[r2SCAN+U] chromous chloride (space group Pnnm, #58): pressure coefficient of the band gap dE_g/dP = -190 meV/GPa, calculated slope of Eg versus the natural logarithm of volume = 3.26 eV, calculated direct-gap volume deformation potential aV = 2.95 eV, logarithmic derivative of the magnetic moment with respect to volume = 0.08, B = 17.2 GPa
[DFT-r2SCAN] Y5Cu2Sb (space group I4/mcm, #140): magnitude of e²qQ/h at the Sb site = 41.3 MHz, position of the highest-frequency peak in the antimony NQR spectrum = 12.4 MHz
[DFT-r2SCAN] Nb2W3Mo2 (space group C2/m): PDOS(EF) of niobium 4d orbitals per eV per atom of Nb = 0.38, PDOS(EF) of tungsten 5d orbitals per eV per atom of W = 0.34, PDOS(EF) of molybdenum 4d orbitals per eV per atom of Mo = 0.36
[r2SCAN+rVV10] Ba8Rh2N (space group C2/m, #12): ρ × λ (worst axis) = 76.9 ×10⁻¹⁶ Ω m², spin polarization of the current = -10 %